Calculated properties

- m-HfO2(-111) fluorinated to 18.3 F per nm², reaction Hf(Me2amd)2* + 2 F* → Hf vacancy + HfF2(Me2amd)2(g) (Me2amd = N,N'-dimethylacetamidinate) at a top Hf atom (originally bonded to 6 F; already out on the surface, 6.3 Å from its lattice site), restructured surface, 1.31 nm² supercell: RPBE//r2SCAN+rVV10 (remark: not checked against measurements; includes a rearrangement of the surface; the surface has many rebuilt forms, and lower ones may exist; the surface is metastable, as it has a lower form) etch product desorption energy 0.66 eV
- BaF2(111), reaction Ba(NH3)* + 2 F* → Ba vacancy + BaF2(NH3)(g) at a top Ba atom (originally bonded to 7 F), 1.48 nm² cell: RPBE//r2SCAN+rVV10 (remark: not checked against measurements) etch product desorption energy 4.01 eV
- α-AlF3(01-12) at the hexacoordinated surface site, reaction Al(HCOO)2* + F* → Al vacancy + AlF(HCOO)2(g) at a top Al atom (originally bonded to 6 F), 1.92 nm² supercell: RPBE//r2SCAN+rVV10 (remark: not checked against measurements; a state may be metastable) etch product desorption energy 3.47 eV
- (111) CdF2 surface, reaction Cd(NMe2)* + F* → Cd vacancy + CdF(NMe2)(g) at a top Cd atom (originally bonded to 7 F), 1.50 nm² supercell: HSE06-D3(BJ)//r2SCAN+rVV10 (remark: not checked against measurements; a state may be metastable) etch product desorption energy 3.86 eV
- Ni(111) with one atom added on the surface, reaction NiCl2(N2H4)2* → NiCl2(N2H4)2(g) at the added Ni atom (originally bonded to 3 Ni), 1.30 nm² supercell: rev-vdW-DF2//r2SCAN+rVV10 (remark: not checked against measurements; a state may be metastable; another spin state is close in energy) etch product desorption energy 2.44 eV
- surface-fluorinated bixbyite Y2O3(111) (F coverage: 3.1 atoms/nm²), reaction YH2* + F* → Y vacancy + YH2F(g) at a top Y atom (originally bonded to 3 O and 3 F), 1.94 nm² supercell: r2SCAN+rVV10 (remark: not checked against measurements) etch product desorption energy 8.67 eV
- (110) ZnF2 surface, reaction Zn(CH3CN)* + 2 F* → Zn vacancy + ZnF2(CH3CN)(g) at a top Zn atom (originally bonded to 5 F), 1.65 nm² supercell: rev-vdW-DF2//r2SCAN+rVV10 (remark: not checked against measurements) etch product desorption energy 3.70 eV
- bare hexagonal La2O3(0001), reaction La(acnac)3* + 3 H* (on O) → La vacancy holding 3 H + La(acnac)3(g) (acnac = 4-iminopent-2-en-2-olate) at a top La atom (originally bonded to 6 O), 1.20 nm² cell: r2SCAN+rVV10 (remark: not checked against measurements; a state may be metastable; crowded by its periodic images) etch product desorption energy 4.06 eV
- α-PdCl2 (110), reaction Pd(NMe3)2* + 2 Cl* → Pd vacancy + PdCl2(NMe3)2(g) at a top Pd atom (originally bonded to 4 Cl), 1.55 nm² supercell: HSE06-D3(BJ)//r2SCAN+rVV10 (remark: not checked against measurements; a state may be metastable) etch product desorption energy 2.84 eV